Simulation summary

[CAM-B3LYP] Pb2PdCl6 (space group P21/c), Br substituting for Cl (site 3 of 3), 8.33% Br: computed largest eigenvalue gap in the neighborhood of the Fermi level = 5.937 eV, computed gap between the highest occupied and lowest unoccupied levels = 5.937 eV